DFT results

Calculations on Nb_{Hf}-V_{O} in monoclinic HfO₂ (O sublattice position coordinated by 4 Hf atoms, mean separation 2.20 Å, total spin magnetization 2 μB (charge state -1), 1 μB (charge state -2)) with DD-r²SCAN (remark: such values missed their lab check) yield a vertical photoionization energy for electron emission from charge state -2 of 1.48 eV.